Computed values

Task: estimate the PBEsol result for Tl2LiMnH6 in P-3m1 (at 4 GPa).
Answer: density 7.840 g/cm³, mean distance to the nearest neighbour 1.837 Å, shortest distance from Tl to its first shell of neighbours 2.466 Å, longest distance from Tl to its first shell of neighbours 2.693 Å and change in volume -12.89 %

Q: What does r2SCAN+rVV10 give for TiZrSnSe6 in P312?
A: The density is 5.381 g/cm³, the mean distance to the nearest neighbour is 2.610 Å, the lattice constant a is 6.483 Å, the lattice constant c is 6.203 Å and the mean distance from the Ti site to its 6 nearest neighbours is 2.584 Å.

Task: estimate the r2SCAN result for Pb7Se6Te in C2/m.
Answer: density 8.056 g/cm³, mean distance to the nearest neighbour 3.091 Å, lattice constant a 19.20 Å, lattice constant b 4.405 Å, lattice constant c 10.78 Å and β of the conventional cell 112.0 °

Task: estimate the r2SCAN result for ScAuSnS3 in Cmcm.
Answer: density 5.635 g/cm³, mean distance to the nearest neighbour 2.481 Å, lattice constant a 3.828 Å, lattice constant b 14.03 Å, lattice constant c 10.03 Å and mean distance from the Sc site to its 6 nearest neighbours 2.607 Å